{"formula": "CdHg4STe4 (100)", "sg": "Imm2", "case": "t_film = 9.0 Å", "xc": "Stillinger-Weber (force field)", "surface energy [J/m²]": 0.48}
{"formula": "MgPt5Pd2", "sg": "I4/mmm", "case": "(100) surface, 9.7 Å film", "xc": "r2SCAN", "near-Fermi-level density of states (DOS, window half-width ≈ 0.2 eV) [states/eV per atom]": 1.121}